Relaxed structures from a DFT study of these cases:
- tetrakis(tert-butoxo)hafnium adsorbed on TiN(111), with a full layer of O in the places of the next N, and H on one O in three
- the reaction O-H* + Hf(OtBu)4 → O-Hf(OtBu)3* + tBuOH (Hf(OtBu)4 = tetrakis(tert-butoxo)hafnium) on TiN(111), with a full layer of O in the places of the next N, and H on one O in three

They can include metastable forms and reference structures, such as a clean host or a free molecule. Learned potentials proposed many of the starting structures, and made any amorphous part.

A slab (C12H33HfN63O45Ti84), relaxed in r2SCAN+rVV10 with the first 84 atoms held:
238
Lattice="13.6884 0 0 -6.8442 11.8545 0 0 0 32.5" pbc="T T F"
O 4.563 0 6
O 1.63 0.564 6
O 12.385 1.129 6
O 9.452 1.694 6
O 6.518 2.258 6
O 3.585 2.822 6
O 0.652 3.387 6
O -2.281 3.952 6
O 8.474 4.516 6
O 5.541 5.08 6
O 2.607 5.645 6
O -0.326 6.21 6
O -3.259 6.774 6
O 7.496 7.338 6
O 4.563 7.903 6
O 1.63 8.468 6
O -1.304 9.032 6
O -4.237 9.596 6
O 6.518 10.161 6
O 3.585 10.726 6
O 0.652 11.29 6
Ti 9.126 0 6.95
Ti 6.192 0.564 6.95
Ti 3.259 1.129 6.95
Ti 0.326 1.694 6.95
Ti 11.081 2.258 6.95
Ti 8.148 2.822 6.95
Ti 5.215 3.387 6.95
Ti 2.281 3.952 6.95
Ti -0.652 4.516 6.95
Ti 10.103 5.08 6.95
Ti 7.17 5.645 6.95
Ti 4.237 6.21 6.95
Ti 1.304 6.774 6.95
Ti -1.63 7.338 6.95
Ti -4.563 7.903 6.95
Ti 6.192 8.468 6.95
Ti 3.259 9.032 6.95
Ti 0.326 9.596 6.95
Ti -2.607 10.161 6.95
Ti -5.541 10.726 6.95
Ti 5.215 11.29 6.95
N 0 0 8.17
N 10.755 0.564 8.17
N 7.822 1.129 8.17
N 4.889 1.694 8.17
N 1.956 2.258 8.17
N -0.978 2.822 8.17
N 9.778 3.387 8.17
N 6.844 3.952 8.17
N 3.911 4.516 8.17
N 0.978 5.08 8.17
N -1.956 5.645 8.17
N 8.8 6.21 8.17
N 5.866 6.774 8.17
N 2.933 7.338 8.17
N 0 7.903 8.17
N -2.933 8.468 8.17
N 7.822 9.032 8.17
N 4.889 9.596 8.17
N 1.956 10.161 8.17
N -0.978 10.726 8.17
N -3.911 11.29 8.17
Ti 4.563 0 9.389
Ti 1.63 0.564 9.389
Ti 12.385 1.129 9.389
Ti 9.452 1.694 9.389
Ti 6.518 2.258 9.389
Ti 3.585 2.822 9.389
Ti 0.652 3.387 9.389
Ti -2.281 3.952 9.389
Ti 8.474 4.516 9.389
Ti 5.541 5.08 9.389
Ti 2.607 5.645 9.389
Ti -0.326 6.21 9.389
Ti -3.259 6.774 9.389
Ti 7.496 7.338 9.389
Ti 4.563 7.903 9.389
Ti 1.63 8.468 9.389
Ti -1.304 9.032 9.389
Ti -4.237 9.596 9.389
Ti 6.518 10.161 9.389
Ti 3.585 10.726 9.389
Ti 0.652 11.29 9.389
N 9.126 0.005 10.61
N 6.198 0.568 10.61
N 3.256 1.127 10.61
N 0.322 1.697 10.614
N 11.084 2.259 10.615
N 8.149 2.823 10.612
N 5.213 3.387 10.611
N 2.287 3.953 10.613
N -0.652 4.515 10.616
N 10.097 5.085 10.614
N 7.168 5.644 10.614
N 4.235 6.208 10.617
N 1.302 6.776 10.611
N -1.628 7.338 10.608
N 9.124 7.898 10.613
N 6.192 8.471 10.615
N 3.263 9.035 10.614
N 0.326 9.593 10.609
N -2.611 10.163 10.611
N -5.539 10.728 10.612
N 5.213 11.285 10.614
Ti 13.685 0.001 11.835
Ti 10.758 0.563 11.84
Ti 7.825 1.131 11.845
Ti 4.885 1.689 11.835
Ti 1.953 2.263 11.84
Ti 9.778 3.39 11.839
Ti 6.842 3.951 11.843
Ti 3.921 4.511 11.842
Ti 0.987 5.075 11.827
Ti -1.967 5.643 11.829
Ti 8.786 6.21 11.843
Ti 5.866 6.778 11.838
Ti 2.934 7.338 11.838
Ti -0.004 7.905 11.85
Ti -2.937 8.464 11.83
Ti 7.825 9.035 11.843
Ti 1.952 10.172 11.835
Ti -0.977 10.733 11.812
Ti -0.977 2.827 11.854
Ti 4.887 9.593 11.853
Ti -3.907 11.29 11.852
N 1.639 0.556 13.069
N 12.389 1.144 13.071
N 9.437 1.688 13.069
N 6.53 2.261 13.052
N 3.588 2.839 13.068
N 0.64 3.385 13.068
N -2.273 3.945 13.068
N 8.478 4.531 13.072
N 5.525 5.078 13.074
N 2.603 5.648 13.075
N -0.324 6.221 13.061
N -3.252 6.778 13.074
N 7.508 7.327 13.073
N 4.567 7.916 13.073
N 1.629 8.455 13.051
N -1.301 9.026 13.05
N -4.245 9.607 13.054
N 6.507 10.159 13.075
N 3.594 10.719 13.071
N 0.651 11.285 13.061
N -2.291 11.853 13.052
Ti 6.15 0.583 14.174
Ti 2.204 3.935 14.246
Ti -0.636 4.597 14.241
Ti 10.167 5.037 14.244
Ti 4.247 6.291 14.25
Ti -4.534 7.979 14.246
Ti 0.369 9.572 14.236
Ti -2.602 10.108 14.182
Ti 3.276 1.206 14.251
Ti 0.388 1.646 14.253
Ti 11.004 2.235 14.251
Ti 8.167 2.895 14.259
Ti 5.267 3.325 14.256
Ti 7.092 5.614 14.256
Ti 1.307 6.775 14.319
Ti -1.637 7.342 14.322
Ti 6.257 8.411 14.254
Ti 3.183 9.017 14.25
Ti -5.613 10.705 14.264
Ti 5.229 11.37 14.252
Ti 2.337 11.806 14.257
O -0.001 0.002 15.277
O 10.752 0.564 15.271
O 4.898 1.66 15.282
O 1.96 2.262 15.267
O 9.78 3.396 15.271
O 6.843 3.943 15.279
O 0.98 5.087 15.27
O -1.956 5.657 15.268
O 5.863 6.772 15.275
O 2.928 7.338 15.272
O -0.006 7.912 15.255
O -2.919 8.481 15.279
O 7.831 9.033 15.274
O 1.936 10.171 15.28
O 7.813 1.125 15.355
O -0.979 2.827 15.383
O 3.911 4.514 15.387
O 8.802 6.213 15.386
O 4.889 9.596 15.386
O -0.981 10.722 15.391
O -3.903 11.294 15.352
H 7.65 1.039 16.323
H -0.985 2.841 16.345
H 3.893 4.518 16.349
H 8.823 6.22 16.348
H 4.878 9.593 16.349
H -3.736 11.301 16.325
H 1.754 8.329 17.332
H -0.309 6.893 17.403
Hf -1.074 10.887 17.378
H 8.365 2.809 17.482
H -4.703 9.213 17.457
H 5.897 3.009 17.573
H -5.593 11.553 17.58
O 6.883 0.572 17.825
O -2.943 11.173 17.849
O -0.472 9.369 18.321
C 1.719 8.432 18.417
H 9.198 1.601 18.477
C 8.384 2.328 18.462
C -0.338 6.991 18.488
C -4.321 9.307 18.476
C 5.893 2.615 18.591
H -3.437 8.673 18.579
C -5.167 11.672 18.579
H 1.971 0.862 18.706
H 2.133 9.406 18.692
C 7.057 1.646 18.769
H 4.942 2.105 18.765
H -1.378 6.938 18.817
C -3.966 10.757 18.782
H 0.21 6.155 18.93
H 2.342 7.65 18.858
C 0.285 8.313 18.916
H 8.592 3.098 19.209
H -5.089 8.954 19.168
H 5.978 3.447 19.293
H -5.944 11.436 19.308
C 7.072 1.033 20.163
C -3.4 10.903 20.188
H 7.897 0.324 20.253
H -2.503 10.289 20.301
H 3.7 0.091 20.388
H 6.136 0.503 20.359
C 0.205 8.496 20.427
H 0.603 9.472 20.713
H -0.831 8.428 20.763
H 7.192 1.804 20.926
H 0.783 7.723 20.936
H -4.13 10.581 20.932

A slab (C12H33HfN63O45Ti84), relaxed in r2SCAN+rVV10 with the first 84 atoms held:
238
Lattice="13.6884 0 0 -6.8442 11.8545 0 0 0 32.5" pbc="T T F"
O 4.563 0 6
O 1.63 0.564 6
O 12.385 1.129 6
O 9.452 1.694 6
O 6.518 2.258 6
O 3.585 2.822 6
O 0.652 3.387 6
O -2.281 3.952 6
O 8.474 4.516 6
O 5.541 5.08 6
O 2.607 5.645 6
O -0.326 6.21 6
O -3.259 6.774 6
O 7.496 7.338 6
O 4.563 7.903 6
O 1.63 8.468 6
O -1.304 9.032 6
O -4.237 9.596 6
O 6.518 10.161 6
O 3.585 10.726 6
O 0.652 11.29 6
Ti 9.126 0 6.95
Ti 6.192 0.564 6.95
Ti 3.259 1.129 6.95
Ti 0.326 1.694 6.95
Ti 11.081 2.258 6.95
Ti 8.148 2.822 6.95
Ti 5.215 3.387 6.95
Ti 2.281 3.952 6.95
Ti -0.652 4.516 6.95
Ti 10.103 5.08 6.95
Ti 7.17 5.645 6.95
Ti 4.237 6.21 6.95
Ti 1.304 6.774 6.95
Ti -1.63 7.338 6.95
Ti -4.563 7.903 6.95
Ti 6.192 8.468 6.95
Ti 3.259 9.032 6.95
Ti 0.326 9.596 6.95
Ti -2.607 10.161 6.95
Ti -5.541 10.726 6.95
Ti 5.215 11.29 6.95
N 0 0 8.17
N 10.755 0.564 8.17
N 7.822 1.129 8.17
N 4.889 1.694 8.17
N 1.956 2.258 8.17
N -0.978 2.822 8.17
N 9.778 3.387 8.17
N 6.844 3.952 8.17
N 3.911 4.516 8.17
N 0.978 5.08 8.17
N -1.956 5.645 8.17
N 8.8 6.21 8.17
N 5.866 6.774 8.17
N 2.933 7.338 8.17
N 0 7.903 8.17
N -2.933 8.468 8.17
N 7.822 9.032 8.17
N 4.889 9.596 8.17
N 1.956 10.161 8.17
N -0.978 10.726 8.17
N -3.911 11.29 8.17
Ti 4.563 0 9.389
Ti 1.63 0.564 9.389
Ti 12.385 1.129 9.389
Ti 9.452 1.694 9.389
Ti 6.518 2.258 9.389
Ti 3.585 2.822 9.389
Ti 0.652 3.387 9.389
Ti -2.281 3.952 9.389
Ti 8.474 4.516 9.389
Ti 5.541 5.08 9.389
Ti 2.607 5.645 9.389
Ti -0.326 6.21 9.389
Ti -3.259 6.774 9.389
Ti 7.496 7.338 9.389
Ti 4.563 7.903 9.389
Ti 1.63 8.468 9.389
Ti -1.304 9.032 9.389
Ti -4.237 9.596 9.389
Ti 6.518 10.161 9.389
Ti 3.585 10.726 9.389
Ti 0.652 11.29 9.389
N 9.124 0.005 10.613
N 6.197 0.571 10.612
N 3.258 1.13 10.61
N 0.325 1.696 10.616
N 11.085 2.26 10.613
N 8.146 2.821 10.614
N 5.212 3.389 10.618
N 2.287 3.958 10.619
N -0.652 4.513 10.614
N 10.097 5.083 10.613
N 7.171 5.646 10.615
N 4.235 6.209 10.617
N 1.305 6.774 10.611
N -1.626 7.336 10.605
N 9.121 7.897 10.612
N 6.191 8.469 10.618
N 3.261 9.032 10.613
N 0.329 9.593 10.605
N -2.611 10.165 10.606
N -5.539 10.727 10.61
N 5.214 11.285 10.614
Ti 10.76 0.566 11.835
Ti 4.889 1.696 11.84
Ti 1.959 2.271 11.835
Ti 9.773 3.383 11.836
Ti 6.846 3.96 11.842
Ti 3.926 4.517 11.842
Ti 0.979 5.084 11.846
Ti -1.961 5.65 11.837
Ti 5.858 6.772 11.842
Ti 2.93 7.336 11.847
Ti 0.001 7.902 11.834
Ti -2.938 8.46 11.809
Ti 7.821 9.032 11.84
Ti 4.883 9.591 11.844
Ti 1.951 10.166 11.839
Ti -0.969 10.732 11.808
Ti 6.838 11.852 11.832
Ti 7.818 1.133 11.855
Ti -0.973 2.822 11.851
Ti 8.794 6.212 11.858
Ti -3.909 11.29 11.851
N 4.558 0.016 13.04
N -1.301 9.032 13.028
N -4.252 9.601 13.039
N 1.638 0.561 13.063
N 12.388 1.142 13.07
N 9.438 1.689 13.07
N 6.526 2.24 13.081
N 3.583 2.827 13.081
N 0.641 3.384 13.071
N -2.273 3.941 13.064
N 8.474 4.528 13.073
N 5.522 5.075 13.081
N 2.6 5.651 13.088
N -0.311 6.22 13.055
N -3.269 6.776 13.06
N 7.515 7.332 13.082
N 4.572 7.918 13.074
N 1.623 8.452 13.054
N 6.521 10.161 13.078
N 3.602 10.719 13.063
N 0.648 11.3 13.061
Ti 0.388 1.645 14.247
Ti -0.637 4.593 14.245
Ti 10.16 5.031 14.238
Ti -1.65 7.299 14.207
Ti 3.19 9.009 14.241
Ti 0.364 9.621 14.207
Ti -2.615 10.168 14.155
Ti 2.341 11.803 14.239
Ti 6.117 0.505 14.257
Ti 3.259 1.148 14.306
Ti 11.003 2.23 14.254
Ti 8.162 2.903 14.26
Ti 5.267 3.321 14.256
Ti 2.204 3.935 14.256
Ti 7.09 5.616 14.261
Ti 4.24 6.295 14.26
Ti 1.295 6.785 14.321
Ti -4.512 7.986 14.256
Ti 6.269 8.42 14.257
Ti -5.55 10.726 14.301
Ti 5.238 11.367 14.251
O -1.957 5.652 15.248
O 1.949 10.164 15.248
O 10.755 0.559 15.269
O 4.887 1.673 15.274
O 1.961 2.261 15.271
O 9.782 3.39 15.272
O 6.842 3.946 15.276
O 0.969 5.088 15.274
O 5.865 6.779 15.274
O 2.923 7.349 15.275
O -2.844 8.514 15.342
O 7.842 9.039 15.273
O -1.009 10.629 15.347
O -3.891 11.279 15.278
O -6.837 11.851 15.273
O 7.817 1.117 15.38
O -0.977 2.827 15.386
O 3.909 4.518 15.391
O 8.812 6.218 15.381
O -0.109 7.993 15.411
O 4.888 9.597 15.387
H 7.825 1.089 16.344
H -0.97 2.834 16.349
H 8.854 6.207 16.345
H 4.864 9.591 16.349
H 3.909 4.516 16.354
H -3.276 10.859 16.664
Hf -1.278 9.019 16.887
H 10.624 5.257 17.302
H 2.561 8.961 17.34
H 2.086 11.406 17.337
H -0.56 5.367 17.415
O -2.811 10.478 17.477
H 1.84 0.179 17.59
H -5.301 9.536 17.649
O -1.872 7.551 17.974
O 0.143 9.68 17.981
C -3.154 5.563 18.344
H 3.219 0.922 18.421
C 2.372 8.962 18.414
C 1.756 11.394 18.377
C 2.464 0.135 18.486
H 7.777 0.247 18.52
C -0.65 5.574 18.482
H 9.631 6.167 18.481
H -4.221 8.537 18.637
C -4.731 9.5 18.58
C -3.715 10.629 18.627
H 2.043 7.96 18.699
C 1.29 9.987 18.746
H 0.225 6.151 18.79
C -1.923 6.371 18.752
H -0.655 4.633 19.037
H 10.433 4.668 18.96
H 3.296 9.188 18.952
H 2.591 11.709 19.006
H 1.832 0.325 19.355
H -5.423 9.582 19.421
H -2.282 9.623 19.888
C -2.834 10.563 19.858
H -2.119 11.387 19.854
C -2.015 6.761 20.225
C 0.921 9.917 20.224
H -2.931 7.324 20.417
H -1.161 7.382 20.503
H 0.542 8.922 20.467
H 0.148 10.649 20.462
H 1.793 10.117 20.849
H -3.446 10.634 20.759
H -2.018 5.872 20.859

A slab (C12H33HfN63O45Ti84), relaxed in r2SCAN+rVV10 with the first 84 atoms held:
238
Lattice="13.6884 0 0 -6.8442 11.8545 0 0 0 32.5" pbc="T T F"
O 4.563 0 6
O 1.63 0.564 6
O 12.385 1.129 6
O 9.452 1.694 6
O 6.518 2.258 6
O 3.585 2.822 6
O 0.652 3.387 6
O -2.281 3.952 6
O 8.474 4.516 6
O 5.541 5.08 6
O 2.607 5.645 6
O -0.326 6.21 6
O -3.259 6.774 6
O 7.496 7.338 6
O 4.563 7.903 6
O 1.63 8.468 6
O -1.304 9.032 6
O -4.237 9.596 6
O 6.518 10.161 6
O 3.585 10.726 6
O 0.652 11.29 6
Ti 9.126 0 6.95
Ti 6.192 0.564 6.95
Ti 3.259 1.129 6.95
Ti 0.326 1.694 6.95
Ti 11.081 2.258 6.95
Ti 8.148 2.822 6.95
Ti 5.215 3.387 6.95
Ti 2.281 3.952 6.95
Ti -0.652 4.516 6.95
Ti 10.103 5.08 6.95
Ti 7.17 5.645 6.95
Ti 4.237 6.21 6.95
Ti 1.304 6.774 6.95
Ti -1.63 7.338 6.95
Ti -4.563 7.903 6.95
Ti 6.192 8.468 6.95
Ti 3.259 9.032 6.95
Ti 0.326 9.596 6.95
Ti -2.607 10.161 6.95
Ti -5.541 10.726 6.95
Ti 5.215 11.29 6.95
N 0 0 8.17
N 10.755 0.564 8.17
N 7.822 1.129 8.17
N 4.889 1.694 8.17
N 1.956 2.258 8.17
N -0.978 2.822 8.17
N 9.778 3.387 8.17
N 6.844 3.952 8.17
N 3.911 4.516 8.17
N 0.978 5.08 8.17
N -1.956 5.645 8.17
N 8.8 6.21 8.17
N 5.866 6.774 8.17
N 2.933 7.338 8.17
N 0 7.903 8.17
N -2.933 8.468 8.17
N 7.822 9.032 8.17
N 4.889 9.596 8.17
N 1.956 10.161 8.17
N -0.978 10.726 8.17
N -3.911 11.29 8.17
Ti 4.563 0 9.389
Ti 1.63 0.564 9.389
Ti 12.385 1.129 9.389
Ti 9.452 1.694 9.389
Ti 6.518 2.258 9.389
Ti 3.585 2.822 9.389
Ti 0.652 3.387 9.389
Ti -2.281 3.952 9.389
Ti 8.474 4.516 9.389
Ti 5.541 5.08 9.389
Ti 2.607 5.645 9.389
Ti -0.326 6.21 9.389
Ti -3.259 6.774 9.389
Ti 7.496 7.338 9.389
Ti 4.563 7.903 9.389
Ti 1.63 8.468 9.389
Ti -1.304 9.032 9.389
Ti -4.237 9.596 9.389
Ti 6.518 10.161 9.389
Ti 3.585 10.726 9.389
Ti 0.652 11.29 9.389
N 9.121 0.003 10.615
N 6.197 0.567 10.614
N 3.259 1.125 10.614
N 0.322 1.699 10.613
N 11.084 2.258 10.617
N 8.145 2.822 10.616
N 5.212 3.389 10.612
N 2.285 3.95 10.61
N -0.651 4.516 10.611
N 10.106 5.08 10.614
N 7.175 5.646 10.613
N 4.238 6.206 10.612
N 1.298 6.778 10.61
N -1.631 7.34 10.612
N 9.125 7.896 10.614
N 6.193 8.471 10.609
N 3.262 9.035 10.609
N 0.322 9.595 10.61
N -2.61 10.164 10.615
N -5.538 10.727 10.616
N 5.214 11.289 10.611
Ti 0.001 0.012 11.827
Ti 10.755 0.568 11.838
Ti 4.891 1.694 11.836
Ti 1.954 2.256 11.84
Ti -0.977 2.836 11.843
Ti 9.774 3.387 11.836
Ti 6.84 3.955 11.844
Ti 0.984 5.08 11.835
Ti -1.953 5.645 11.843
Ti 8.805 6.2 11.844
Ti 5.872 6.775 11.831
Ti 2.928 7.338 11.812
Ti -0.002 7.906 11.845
Ti -2.935 8.469 11.839
Ti 7.831 9.025 11.829
Ti 4.89 9.594 11.849
Ti 1.948 10.155 11.835
Ti -0.977 10.73 11.84
Ti 7.826 1.13 11.855
Ti 3.91 4.521 11.852
Ti -3.914 11.29 11.854
N 4.567 7.911 13.049
N 1.638 0.556 13.068
N 12.385 1.126 13.075
N 9.438 1.692 13.074
N 6.525 2.251 13.077
N 3.589 2.837 13.07
N 0.637 3.383 13.069
N -2.271 3.94 13.074
N 8.477 4.533 13.074
N 5.536 5.069 13.056
N 2.615 5.639 13.051
N -0.334 6.219 13.052
N -3.273 6.772 13.072
N 7.491 7.343 13.074
N 1.636 8.471 13.061
N -1.291 9.023 13.069
N -4.234 9.609 13.068
N 6.51 10.159 13.06
N 3.597 10.733 13.05
N 0.653 11.302 13.071
N -2.294 11.852 13.071
Ti 0.381 1.637 14.246
Ti 11.005 2.228 14.248
Ti 4.281 6.244 14.184
Ti 1.309 6.73 14.171
Ti -4.556 7.982 14.245
Ti 3.262 9.085 14.234
Ti -5.617 10.701 14.243
Ti 6.116 0.538 14.253
Ti 3.27 1.21 14.251
Ti 8.164 2.908 14.256
Ti 5.268 3.337 14.268
Ti 2.208 3.93 14.252
Ti -0.622 4.597 14.258
Ti 10.169 5.03 14.254
Ti 7.09 5.634 14.251
Ti -1.702 7.319 14.261
Ti 6.195 8.462 14.315
Ti 0.344 9.668 14.255
Ti -2.548 10.108 14.251
Ti 5.215 11.295 14.317
Ti 2.334 11.797 14.252
O 13.683 0 15.271
O 10.76 0.562 15.271
O 4.887 1.692 15.278
O 1.951 2.262 15.268
O 9.781 3.386 15.274
O 6.84 3.96 15.277
O 1.003 5.109 15.28
O -1.949 5.647 15.273
O 5.849 6.782 15.281
O -2.939 8.467 15.274
O 7.814 9.028 15.268
O 4.886 9.589 15.254
O 1.958 10.14 15.283
O -0.974 10.722 15.274
O 7.823 1.129 15.388
O -0.976 2.826 15.383
O 3.903 4.528 15.353
O 8.798 6.21 15.386
O 2.94 7.344 15.392
O 0.006 7.894 15.351
O -3.913 11.29 15.384
H -0.977 2.816 16.345
H 3.793 4.693 16.321
H 8.789 6.216 16.348
H 0.183 7.784 16.317
H -3.921 11.29 16.347
H 7.833 1.121 16.35
H 6.166 9.405 17.323
H 4.12 10.894 17.322
Hf 2.839 7.232 17.38
H -1.715 7.712 17.547
H 4.292 2.883 17.551
H 5.998 4.73 17.619
H -0.355 9.823 17.626
O 3.45 5.433 17.824
O 0.96 7.523 17.817
O 3.881 8.478 18.335
C 6.116 9.333 18.408
C 4.122 10.853 18.411
H 2.825 3.005 18.534
C 3.901 3.19 18.524
H -1.245 6.317 18.531
C -1.325 7.405 18.52
C 5.664 4.98 18.629
C -0.022 9.552 18.631
H 6.495 8.355 18.715
C 4.184 4.662 18.799
H 5.84 6.045 18.8
C 0.034 8.038 18.795
H 0.968 9.983 18.796
H 6.762 10.103 18.836
H 3.099 10.986 18.769
H 4.729 11.68 18.787
C 4.685 9.523 18.891
H 4.372 2.568 19.288
H 6.262 4.408 19.342
H -2.044 7.713 19.283
H -0.717 9.986 19.353
C 3.684 5.068 20.178
C 0.553 7.647 20.172
H 2.619 4.847 20.274
H 3.838 6.139 20.336
H 0.599 6.56 20.264
H 1.555 8.056 20.329
C 4.597 9.401 20.407
H 4.976 8.431 20.734
H 3.562 9.504 20.739
H 5.19 10.182 20.887
H 4.22 4.528 20.96
H -0.1 8.033 20.957

A slab (C12H33HfN63O45Ti84), relaxed in r2SCAN+rVV10 with the first 84 atoms held:
238
Lattice="13.6884 0 0 -6.8442 11.8545 0 0 0 32.5" pbc="T T F"
O 4.563 0 6
O 1.63 0.564 6
O 12.385 1.129 6
O 9.452 1.694 6
O 6.518 2.258 6
O 3.585 2.822 6
O 0.652 3.387 6
O -2.281 3.952 6
O 8.474 4.516 6
O 5.541 5.08 6
O 2.607 5.645 6
O -0.326 6.21 6
O -3.259 6.774 6
O 7.496 7.338 6
O 4.563 7.903 6
O 1.63 8.468 6
O -1.304 9.032 6
O -4.237 9.596 6
O 6.518 10.161 6
O 3.585 10.726 6
O 0.652 11.29 6
Ti 9.126 0 6.95
Ti 6.192 0.564 6.95
Ti 3.259 1.129 6.95
Ti 0.326 1.694 6.95
Ti 11.081 2.258 6.95
Ti 8.148 2.822 6.95
Ti 5.215 3.387 6.95
Ti 2.281 3.952 6.95
Ti -0.652 4.516 6.95
Ti 10.103 5.08 6.95
Ti 7.17 5.645 6.95
Ti 4.237 6.21 6.95
Ti 1.304 6.774 6.95
Ti -1.63 7.338 6.95
Ti -4.563 7.903 6.95
Ti 6.192 8.468 6.95
Ti 3.259 9.032 6.95
Ti 0.326 9.596 6.95
Ti -2.607 10.161 6.95
Ti -5.541 10.726 6.95
Ti 5.215 11.29 6.95
N 0 0 8.17
N 10.755 0.564 8.17
N 7.822 1.129 8.17
N 4.889 1.694 8.17
N 1.956 2.258 8.17
N -0.978 2.822 8.17
N 9.778 3.387 8.17
N 6.844 3.952 8.17
N 3.911 4.516 8.17
N 0.978 5.08 8.17
N -1.956 5.645 8.17
N 8.8 6.21 8.17
N 5.866 6.774 8.17
N 2.933 7.338 8.17
N 0 7.903 8.17
N -2.933 8.468 8.17
N 7.822 9.032 8.17
N 4.889 9.596 8.17
N 1.956 10.161 8.17
N -0.978 10.726 8.17
N -3.911 11.29 8.17
Ti 4.563 0 9.389
Ti 1.63 0.564 9.389
Ti 12.385 1.129 9.389
Ti 9.452 1.694 9.389
Ti 6.518 2.258 9.389
Ti 3.585 2.822 9.389
Ti 0.652 3.387 9.389
Ti -2.281 3.952 9.389
Ti 8.474 4.516 9.389
Ti 5.541 5.08 9.389
Ti 2.607 5.645 9.389
Ti -0.326 6.21 9.389
Ti -3.259 6.774 9.389
Ti 7.496 7.338 9.389
Ti 4.563 7.903 9.389
Ti 1.63 8.468 9.389
Ti -1.304 9.032 9.389
Ti -4.237 9.596 9.389
Ti 6.518 10.161 9.389
Ti 3.585 10.726 9.389
Ti 0.652 11.29 9.389
N 9.124 0.001 10.617
N 6.199 0.568 10.613
N 3.257 1.127 10.614
N 0.32 1.698 10.614
N 11.087 2.259 10.62
N 8.148 2.821 10.615
N 5.214 3.389 10.611
N 2.285 3.951 10.609
N -0.651 4.515 10.611
N 10.106 5.079 10.615
N 7.173 5.646 10.615
N 4.239 6.207 10.61
N 1.299 6.778 10.609
N -1.633 7.34 10.608
N 9.123 7.897 10.612
N 6.19 8.471 10.611
N 3.263 9.034 10.611
N 0.323 9.596 10.61
N -2.61 10.166 10.613
N -5.54 10.727 10.616
N 5.212 11.286 10.615
Ti -0.004 0.011 11.83
Ti 10.758 0.575 11.835
Ti 4.891 1.691 11.829
Ti 1.946 2.261 11.842
Ti 9.772 3.384 11.839
Ti 6.843 3.951 11.841
Ti 3.913 4.52 11.846
Ti 0.98 5.077 11.829
Ti -1.951 5.644 11.844
Ti 8.806 6.2 11.84
Ti 5.867 6.774 11.839
Ti 2.931 7.336 11.813
Ti -0.005 7.905 11.841
Ti -2.94 8.471 11.832
Ti 7.828 9.026 11.827
Ti 1.948 10.153 11.838
Ti -0.977 10.732 11.837
Ti 7.832 1.129 11.857
Ti -0.971 2.842 11.854
Ti 4.884 9.592 11.861
Ti -3.914 11.293 11.851
N 2.622 5.639 13.044
N -0.341 6.218 13.039
N 1.636 0.558 13.068
N 12.385 1.122 13.081
N 9.444 1.689 13.076
N 6.529 2.25 13.072
N 3.593 2.834 13.058
N 0.635 3.386 13.072
N -2.262 3.945 13.081
N 8.483 4.533 13.074
N 5.533 5.072 13.06
N -3.276 6.771 13.066
N 7.491 7.342 13.072
N 4.56 7.906 13.064
N 1.637 8.484 13.056
N -1.293 9.03 13.061
N -4.237 9.611 13.064
N 6.506 10.158 13.066
N 3.594 10.719 13.069
N 0.653 11.3 13.072
N -2.295 11.853 13.068
Ti 1.31 6.757 14.127
Ti 6.117 0.542 14.249
Ti 3.27 1.211 14.247
Ti 2.222 3.928 14.22
Ti 7.096 5.628 14.246
Ti 4.276 6.255 14.217
Ti -1.701 7.328 14.238
Ti -4.558 7.981 14.24
Ti -2.554 10.111 14.247
Ti -5.617 10.7 14.244
Ti 0.386 1.644 14.25
Ti 11.011 2.227 14.252
Ti 8.174 2.905 14.254
Ti 5.278 3.343 14.259
Ti -0.605 4.605 14.264
Ti 10.182 5.033 14.26
Ti 6.198 8.46 14.318
Ti 3.254 9.038 14.29
Ti 0.336 9.675 14.267
Ti 5.214 11.291 14.34
Ti 2.338 11.796 14.252
O -0.004 0.005 15.269
O 10.762 0.561 15.275
O 4.886 1.697 15.27
O 1.957 2.267 15.26
O 9.786 3.39 15.275
O 6.846 3.954 15.269
O 3.916 4.496 15.348
O -1.941 5.663 15.274
O 5.863 6.776 15.269
O -0.01 7.901 15.34
O -2.942 8.469 15.258
O 7.818 9.028 15.266
O 4.883 9.587 15.258
O 1.949 10.145 15.271
O -0.981 10.727 15.268
O 7.824 1.13 15.385
O -0.967 2.836 15.391
O 1.08 5.174 15.38
O 8.802 6.211 15.383
O 2.876 7.264 15.396
O -3.913 11.294 15.383
H 7.828 1.124 16.348
H 3.69 4.353 16.316
H 8.778 6.222 16.345
H -0.02 7.691 16.312
H -3.917 11.294 16.346
H -0.968 2.814 16.354
Hf 2.187 6.304 17.117
H -2.17 7.496 17.396
H 5.418 8.574 17.379
H 3.804 2.064 17.473
H 3.283 9.885 17.501
H -1.554 5.105 17.641
H 5.455 3.93 17.737
O 2.852 4.533 17.675
O 0.406 6.867 17.708
O 3.254 7.35 18.294
H -1.327 8.737 18.336
H 2.276 2.08 18.368
C 3.339 2.323 18.426
C -1.726 7.72 18.367
C 5.385 8.422 18.457
C -1.141 5.295 18.634
C 3.241 9.719 18.579
C 3.524 3.806 18.721
C 4.999 4.192 18.696
C -0.62 6.727 18.702
H 5.872 7.473 18.694
H -0.328 4.589 18.826
H 5.105 5.267 18.849
C 3.94 8.414 18.944
H 5.943 9.229 18.937
H 2.192 9.682 18.885
H -2.513 7.682 19.123
H 3.721 10.565 19.076
H 3.798 1.721 19.214
H -1.922 5.13 19.38
H 5.544 3.668 19.484
H 1.823 3.928 20.045
C 2.884 4.187 20.049
C -0.009 7.035 20.062
H 0.393 8.05 20.071
H 2.988 5.259 20.223
H 0.804 6.341 20.285
C 3.877 8.159 20.446
H 4.372 7.217 20.692
H -0.76 6.95 20.85
H 2.84 8.106 20.781
H 3.363 3.655 20.874
H 4.378 8.962 20.991
